Calculated properties

formula  symmetry  case  theory  remark  result  lab value
copper indium oxide  #33  -  PBE+U  doubtful: it includes the strain energy of another functional's geometry  energy relative to the P4mm structure -167.0 meV/atom  -
ordered Ta0.5Nb0.5C  #166  +3.6% biaxial strain in the (0001) plane  DFT-PBE  -  strain normal to the (0001) plane -2.497 %  -
Ce2YO3  P-3m1  -  DFT-PBEsol  -  computed band gap 0.0 eV  -
cubic perovskite rubidium magnesium trifluoride  -  -  DFT-PBE  -  volume 14 Å³/atom  -
As2Co4Gd  #136  -  PBE+U  -  lattice constant a 7.297 Å; lattice constant c 3.704 Å  -
GaAl6NAs6  Cm  -  AM05  -  hole mass (harmonic mean over directions) 0.207 m_e  -
TiNbN2  I41/amd  -  DFT-PBE  -  formation energy -1.4 eV/atom  -
FePtPdNi  Pmmm  -1.2% biaxial strain in the (010) plane  BLYP  -  density of states within about 0.2 eV of the Fermi level 0.967 states/eV per atom; mean Fermi velocity 2.961 10⁵ m/s; spin polarisation near the Fermi level -58.07 %; largest spin moment on one atom 3.102 μB  -
As2Co2O8Sr  #2  -  DFT-r2SCAN  -  magnetic moment 0.0 μB/atom  -
ordered Sn0.75Ge0.25O2  #8  -  DFT-r2SCAN  -  computed band gap 1.1 eV  -
AsI3  R-3  +1% uniaxial strain along [1-100]  rev-vdW-DF2  -  computed band gap 1.9 eV  unstrained AsI3 (R-3): band gap 2.08 eV (293 K, indirect, optical absorption)
β-AgLi  #221  -  MACE-MPA-0 (machine-learned potential)  -  bulk modulus 40 GPa  -
gallium orthoniobate  #12  -0.75% biaxial strain in the (010) plane  DFT-PBEsol  -  energy relative to the unstrained cell 1.513 meV/atom; mean in-plane stress, positive in tension -2.395 GPa  -
Hf2O8TiZr  #65  -2.4% biaxial strain in the (010) plane  HSEsol  -  computed band gap 4.3 eV  -
MgO3Zn2  #119  +1.2% biaxial strain in the (001) plane  DFT-PBEsol  -  lowest optical phonon at the zone centre (negative if imaginary) 121.2 cm⁻¹  -
GeMg3Sb6Si2  #157  -  LAK  doubtful: it includes the strain energy of another functional's geometry  formation energy 0.0 eV/atom  -
Al2IrPt  #123  +3% biaxial strain in the (001) plane, other dimensions held  SevenNet-0 (machine-learned potential)  without LO-TO splitting  highest zone-center phonon 332 cm-1  -
ordered GaTe0.5Se0.5  #160  -  PET-OMat-S+D3(BJ) (machine-learned potential)  -  shear modulus (Hill average) 18.34 GPa; Young's modulus (Hill average) 45.37 GPa; elastic constant C11 78.42 GPa; elastic constant C12 21.12 GPa; elastic constant C13 11.23 GPa; elastic constant C33 36.32 GPa  -
ZnSO4  F-43m  at 6 GPa  DFT-PBEsol  -  lattice constant a 7.620 Å; density 2.424 g/cm³; mean distance to the nearest neighbour 1.518 Å; shortest distance from O to its first shell of neighbours 1.452 Å; longest distance from O to its first shell of neighbours 1.452 Å; change in volume -6.332 %  ZnSO4 (Pnma) at ambient pressure: density 3.8 g/cm³
C3Ge2Pb5  #160  at 1 GPa  DFT-r2SCAN  -  density of states within about 0.2 eV of the Fermi level 0.243 states/eV per atom  -
AsGaIn2P2  #44  -  SCAN  -  hole mass (harmonic mean over directions) 0.156 m_e  -
BaClF  #129  -1.5% biaxial strain in the (100) plane, other dimensions held  DFT-PBEsol  -  lowest optical phonon at the zone centre (negative if imaginary) 82.60 cm⁻¹; mean electronic relative permittivity 3.123; long-wavelength refractive index (mean over directions) 1.767  unstrained BaClF (tetragonal, P4/nmm): refractive index 1.64 (at 589 nm, single index listed)
Bi2LuAlO6  P4/mmm  -  LAK  -  computed band gap 0.6 eV  -
GeSb2SeTe3  #160  -  rev-vdW-DF2  doubtful  density of states within about 0.2 eV of the Fermi level 0.198 states/eV per atom  -